DFT results

## PtSi3As2 (P1), V(Pt), site 1a at 0 0 0, in the growth that favours it most
r2SCAN with HSE06 band edges results
formation energy with Fermi level in mid gap: 3.08 eV